{"formula": "Hf₂CTe", "sg": "R3m", "xc": "r²SCAN", "DOS at the Fermi level (SOC included) [per eV per atom]": 0.16}
{"formula": "Au6Ga2Al", "sg": "P-62m", "xc": "r²SCAN", "n(Au 5d) per atom summed over filled states": 9.6, "barycentre of the filled part of the Au 5d band referenced to the Fermi energy [eV]": -5.06, "n(Ga 4s) per atom summed over filled states": 1.4, "barycentre of the filled part of the Ga 4s band referenced to the Fermi energy [eV]": -6.83, "n(Ga 4p) per atom summed over filled states": 2.4, "barycentre of the filled part of the Ga 4p band referenced to the Fermi energy [eV]": -4.30}
{"formula": "LaAcCr₂O₈", "sg": "I4̄m2", "xc": "r2SCAN+U", "n(Ac 6d) per atom summed over filled states": 1.0, "occupied Ac 6d band center relative to the valence band maximum [eV]": -4.54, "n(Ac 5f) per atom summed over filled states": 0.4, "occupied Ac 5f band center relative to the valence band maximum [eV]": -3.81, "n(O 2p) per atom summed over filled states": 4.7, "occupied O 2p band center relative to the valence band maximum [eV]": -3.98}
{"formula": "EuGa₂Si₂O₈", "sg": "P3̄", "xc": "r²SCAN", "magnetic moment at the Eu site [Bohr magnetons]": 6.81}
{"formula": "La₂TiRh₃Ge₄", "sg": "P4̄m2", "xc": "r²SCAN", "La 5d PDOS at EF (states/eV/La atom)": 0.61, "La 4f PDOS at EF (states/eV/La atom)": 0.11, "Ti 3d PDOS at EF (states/eV/Ti atom)": 1.32, "Rh 4d PDOS at EF (states/eV/Rh atom)": 0.64, "Ge 4s PDOS at EF (states/eV/Ge atom)": 0.039, "Ge 4p PDOS at EF (states/eV/Ge atom)": 0.40}
{"formula": "FrPH₂", "sg": "Pmmn", "xc": "r2SCAN+rVV10", "cell volume per atom [Å³/atom]": 27.0}
{"formula": "Rb₃CmO₄", "sg": "P2/c", "xc": "r²SCAN", "cell volume per atom [Å³/atom]": 20.1}
{"formula": "pharmacolite (CaHAsO₄·2H₂O)", "xc": "r2SCAN+rVV10", "electric field gradient Vzz at Ca [×10²¹ V/m²]": 1.87, "ηQ(Ca)": 0.80, "magnitude of the Ca quadrupole coupling constant [MHz]": 1.84, "highest ν_NQR(Ca) [MHz]": 0.368, "electric field gradient Vzz at As [×10²¹ V/m²]": 10.0, "ηQ(As)": 0.57}